Formula  Case  Theory  Remark  Impurity segregation energy with respect to the substitutional position in bulk Mo (negative = attractive) [eV]
Ni at the Σ13 (510)[001] symmetric tilt grain boundary in bcc Mo  most stable interstitial site, one solute atom per 0.76 nm²  r²SCAN  this method missed its lab check  -1.63